Calculated properties

- GaN, platinum-on-gallium substitution, charge +1, spin 1, about Cs symmetry, nucleus: Ga with 4 N at 1.94 to 1.95 Å, 3.28 Å from the atom with the most spin, mean of 2 alike: HSE06 hybrid DFT (remark: the ground state is unsure; rough, as it's sensitive to the k-mesh; the isotropic part lacks core polarization) gallium-69 contact hyperfine constant -10.7 MHz, ⁶⁹Ga anisotropic hyperfine parameter b (A∥ = a + 2b) 1.15 MHz